Task: estimate the SOGGA result for Al₄Cu₃Ru (space group P4/mmm).
Answer: volume per atom 13 Å³ per atom

Q: What does r2SCAN+D3(BJ) give for TiScNO₂ (space group I2₁2₁2₁) (remark: without LO-TO splitting)?
A: The highest Γ-point phonon frequency is 888 cm-1.

Q: What does optB86b-vdW give for Rh₇Ti (space group Fm3̄m)?
A: The near-Fermi-level density of states (DOS, window half-width ≈ 0.2 eV) is 0.891 states/eV per atom.

Task: estimate the AK13 result for Cs2CdZrO4 (space group I-4).
Answer: calculated bandgap 5.1 eV